Task: estimate the GGA-PBEsol result for KGaS₂ [I4/mcm].
Answer: heat of formation -1.04 eV/atom

Q: What does PET-OMAD-S (machine-learned potential) give for Ta3MoSiP3 [Amm2]?
A: The heat of formation is -0.80 eV/atom.

Q: What does r2SCAN meta-GGA give for Sc₃HfZn₄ [P4/mmm]?
A: The DOS near EF (about ±0.2 eV) is 0.752 states/eV per atom.

Q: What does r2SCAN meta-GGA give for BaHfAs2O8 [C2/m] (on the lattice of BaHfP2O8) (remark: doubtful: two programs disagree under PBEsol)?
A: The calculated direct gap Eg,dir is 5.003 eV.

Q: What does Stillinger-Weber (force field) give for CdZn3Se2Te2 [R3m] (+0.75% uniaxial strain along [11-20])?
A: The atomic volume is 26.7 A^3/atom.

In experiments on unstrained AlP (cubic, F-43m), the band gap is 2.4 eV (298 K).
Q: What does r2SCAN meta-GGA give for zinc-blende AlP (sheared by +3% between the [110] and [001] axes)?
A: The calculated band gap Eg is 1.77 eV.

Q: What does GGA-PBEsol give for V2Pt3Pd [Pmm2]?
A: The heat of formation is -0.52 eV/atom.

Task: estimate the r2SCAN meta-GGA result for LaSF [P4/nmm].
Answer: elastic stiffness coefficient c33 140.3 GPa, elastic stiffness coefficient c44 49.76 GPa, Poisson's ratio (Voigt–Reuss–Hill average) 0.292, polycrystalline longitudinal elastic wave velocity vl 5.415 km/s, transverse sound velocity vt of the polycrystalline aggregate 2.934 km/s and Debye temperature ΘD from the average sound velocity 365.0 K

Q: What does r2SCAN meta-GGA give for ordered K₀.₂₅Na₀.₂₅Li₀.₅BeP [C2/m]?
A: The heat of formation is -0.59 eV/atom.

Q: What does GGA-PBEsol give for Cs₃Ga₃SbAs₂H₃ [R3]?
A: The modulus of rigidity (Hill average) is 19.87 GPa, the modulus of elasticity (Hill average) is 49.20 GPa, the ω_max(Γ) of the simulation cell is 1604 1/cm, the mixing energy relative to CsGaSbH and CsGaAsH in the P3m1 structure is 1.147 meV/atom, the Poisson's ratio (Voigt–Reuss–Hill average) is 0.238 and the polycrystalline longitudinal elastic wave velocity vl is 3.433 km/s.

Q: What does DFT-LDA give for Tl₂HSCl [P4mm]?
A: The atomic volume is 21.8 A^3/atom.

Q: What does revTPSS give for MgScIrNi [F-43m] (on the lattice of MgScIrRh)?
A: The calculated band gap Eg is 0.00 eV.

Q: What does MACE-MPA-0+D3(BJ) (machine-learned potential) give for YBiO2I2 [P4mm] (+3% biaxial strain in the (001) plane) (remark: without LO-TO splitting)?
A: The maximum zone-center phonon frequency (no LO-TO splitting) is 444 1/cm.

Q: What does DFT-LDA give for BaMg4Sn2Si [P4/mmm] (on the lattice of BaMg4Ge2Si)?
A: The DOS near EF (about ±0.2 eV) is 0.257 states/eV per atom.

Task: estimate the MS0 result for AgHBrI [Pm].
Answer: heat of formation -0.22 eV/atom

Task: estimate the rev-vdW-DF2 result for YRhAu2 [I4/mmm].
Answer: DOS near EF (about ±0.2 eV) 0.320 states/eV per atom and mean Fermi speed 4.819 10⁵ m/s

Task: estimate the PBEsol+SOC result for OsPdAs [F-43m] (remark: without LO-TO splitting).
Answer: maximum zone-center phonon frequency (no LO-TO splitting) 243 1/cm

Q: What does GGA-PBEsol give for MgCd2SeSTe [Cm] (+2% biaxial strain in the (001) plane)?
A: The atomic volume is 28.6 A^3/atom.

Q: What does r2SCAN meta-GGA give for Y₂VBiO₈ [I4̄m2] (remark: without LO-TO splitting)?
A: The maximum zone-center phonon frequency (no LO-TO splitting) is 878 1/cm.

Q: What does HSE06 hybrid DFT give for Mg₃SSeTe [Cm]?
A: The heat of formation is -1.32 eV/atom.

Task: estimate the r2SCAN meta-GGA result for RbSrCaO₆I [R3] (remark: doubtful).
Answer: harmonic mean of the directional hole effective masses 3.508 mₑ

Q: What does HSE06 hybrid DFT give for InGa₅AlP₇ [R3m]?
A: The CBM effective mass is 0.37 mₑ.

Task: estimate the DFT-LDA result for CoMg [Pm3̄m].
Answer: net magnetic moment μ 0.27 μB/atom

Task: estimate the r2SCAN meta-GGA result for ScTlGeCl₆ [P312].
Answer: heat of formation -1.65 eV/atom